Computed values

HISS gives chlorine incorporated in place of oxygen in a low-density amorphous InGaZnO4 network (mass density 4.75 g/cm³) (O site originally coordinated by Zn (2.06 Å) and two In (2.07 and 2.09 Å)) (remark: a learned potential made the glass; not checked against measurements; one site in one model; includes a lasting rearrangement of the glass) a Fermi level, counted upwards from the conduction band minimum, at which the ion takes two electrons and parts into a neutral O vacancy and a distant ion (charge +1) of -1.00 eV.

HISS predicts that F on O's site in amorphous In-Zn oxide (In:Zn = 1:5) (mean over sites) (remark: a learned potential made the glass; not checked against measurements; the sites that gave a value needn't be typical; some of the neutral vacancies are shallow in r2SCAN, and may ionise in a larger cell) has a Fermi level, counted upwards from the conduction band minimum, at which the ion takes two electrons and parts into a neutral O vacancy and a distant ion (charge +1) of 0.54 eV.